First-principles data

| Crystal | Symmetry | Theory | Remark | Energy of mixing ΔE_mix (reference states: KScSe2 and NaScSe2, both in space group R3m) [meV per atom] |
|---|---|---|---|---|
| potassium sodium scandium selenide K2NaSc3Se6 | Cm, monoclinic | r2SCAN+D3(BJ) | doubtful: it includes the strain energy of another functional's geometry | 12.07 |